When a carbon monovacancy (VC) in 4H-silicon carbide (space group P6_3mc, #186) (4H polytype, charge +1, spin 1/2, on the quasi-cubic site of C, about Cs symmetry, nucleus: Si with 3 C at 1.85 to 1.90 Å, with the most spin) is calculated with PBEsol on HSE06 geometries (remark: the isotropic part lacks core polarization), the isotropic ²⁹Si hyperfine parameter A_iso is -149 MHz and the ²⁹Si anisotropic hyperfine parameter b (with A∥ = a + 2b) is -19.2 MHz.
When a pair of neutral S and Kr atoms in vacuum (pair energy minus the sum of the isolated-atom energies, lowest state found) is calculated with scalar-relativistic ωB97M-V (remark: not checked against measurements), the pair interaction energy at an interatomic distance of 1.8 Å is 3.631 eV, the pair interaction energy at an interatomic distance of 2 Å is 1.630 eV, the pair interaction energy at an interatomic distance of 2.2 Å is 0.966 eV, the pair interaction energy at an interatomic distance of 2.4 Å is 0.850 eV, the pair interaction energy at an interatomic distance of 2.6 Å is 0.515 eV and the pair interaction energy at an interatomic distance of 2.8 Å is 0.232 eV.
When the gas-phase formation of BCl2CH3 and Al(CH3)2Cl from BCl3 and Al(CH3)3 via ligand exchange is calculated with transition-state theory with Eckart tunneling on CCSD(T)//ωB97X-D3(BJ) (remark: not checked against measurements; overstated, as the saddle lies below the reactants), the decadic logarithm of the reaction rate constant in cm³ per molecule per second at 100 °C in the high-pressure limit is -16.0, the decadic logarithm of the reaction rate constant in cm³ per molecule per second at 200 °C in the high-pressure limit is -15.7, the decadic logarithm of the reaction rate constant in cm³ per molecule per second at 300 °C in the high-pressure limit is -15.4 and the decadic logarithm of the reaction rate constant in cm³ per molecule per second at 400 °C in the high-pressure limit is -15.2.
When an H atom (neighbours In at 2.03 Å (which has 5 O), In at 2.12 Å (5 O); nearest O at 2.20 and 2.54 Å) with the most spin in its sphere at interstitial H (charge 0; as H on metal; nearest metals In at 2.0 Å, In at 2.1 Å, Zn at 3.1 Å, In at 3.2 Å and In at 3.5 Å) in amorphous In-Zn mixed oxide with a molar In-to-Zn ratio of 5:1 is calculated with HSE06 on r2SCAN geometries (remark: a learned potential made the glass; the structure isn't a minimum in HSE06; this form is never the stable one in HSE06), the ¹H a_iso is 916 MHz, the ¹H HFCC (smallest-magnitude principal component) is 913 MHz, the intermediate-magnitude principal value of the ¹H hyperfine tensor is 915 MHz and the strongest principal hyperfine coupling to the hydrogen-1 nucleus is 918 MHz.